When a (11-20)-oriented ordered Sr0.5Ca0.5AuSn surface [P-3m1] (film thickness 9.6 Å) is calculated with HSE12s, the work function is 3.90 eV.
When a (10-10)-oriented ReB2-type tungsten diboride surface [P63/mmc] (film thickness 7.6 Å) is calculated with PBEsol, the work function is 4.45 eV.
We ran r²SCAN on a (11-20)-oriented Zn2AgBa surface [R-3m] (film thickness 9.0 Å) and found that its work function is 2.84 eV.
When a slab cut parallel to the (10-10) plane of InLaSr (≈10-Å-thick layer) is calculated with LDA+U, the work function is 3.41 eV.